First-principles data

With r2SCAN, we obtain for a F_{S}-H_{i} pair in 2H-MoS2 (2H polytype, at the measured lattice, charge -1, Cs symmetry, local vibrational mode: the 3rd highest of 4) a harmonic frequency shift on replacing the defect's hydrogen with deuterium of -245.6 1/cm and a harmonic isotopic frequency ratio ω_H/ωD (D substituted for the H atom of the defect) of 1.392.

Calculations on a Mn_{Ga}-Si_{Ga} pair in GaN (charge 0, Cs symmetry, local vibrational mode: the 8th highest of 8, in a phonon gap) with r2SCAN (remark: its lab check passed, but had no case like this) yield a change in harmonic wavenumber when the defect's silicon-28 atom is replaced by silicon-30 of -5.2 1/cm.